Simulation summary

1. LuS2 [P4/nmm], (210) slab: r2SCAN+rVV10 (remark: perhaps lowered by a distortion) surface energy 0.73 J m-2
2. Li2InAl [R-3m]: DFT-r2SCAN crystal density 3.65 g/cm3, energy above the lowest-energy combination of other phases 9 meV atom⁻¹, energy of cohesion 2.56 eV atom⁻¹, D(EF) 0.14 per eV per atom
3. Ni4VO5 [I4/m], temperature: 300: DFT-HSE06 Γ_4ph/Γ_total of heat-carrying modes (300 K, BTE, HSE06) 4.8 %, cutoff MFP giving half of the total lattice thermal conductivity at 300 K by the BTE with the HSE06 hybrid functional 96.4 nm, increase in lattice thermal conductivity on isotopic purification at 300 K (HSE06) 1.9 %
4. RbNa2PO4 [Pmn21]: DFT-r2SCAN computed minimum direct band gap 4.79 eV
5. indium bismuthide (InBi) [I41md]: DFT-r2SCAN computed VBM–CBM gap 0.00 eV
6. TlBi [P4/mmm]: r2SCAN+rVV10 computed VBM–CBM gap 0.00 eV
7. Cs2AgAlBr6 [Fm-3m]: DFT-HSE06 computed minimum direct band gap 2.47 eV, crystal density 4.55 g/cm3, energy above the lowest-energy combination of other phases 77 meV atom⁻¹
8. β-strontium orthosilicate [P21/c], temperature: 300: Boltzmann equation in the hybrid HSE06 mean phonon thermal conductivity at 300 K from Boltzmann transport with the HSE06 hybrid functional 1.72 W m-1 K-1, HSE06 Boltzmann-transport lattice thermal conductivity κl along the poorest-conducting direction at 300 K 1.44 W m-1 K-1, ratio of largest to smallest principal lattice thermal conductivity at 300 K from the phonon Boltzmann equation at the HSE06 level 1.46, average fractional linewidth Γ/ω at T = 300 K from the HSE06 phonon BTE 3.50 %, wave-like tunneling fraction of κL at 300 K from the Boltzmann transport equation with HSE06 25.00 %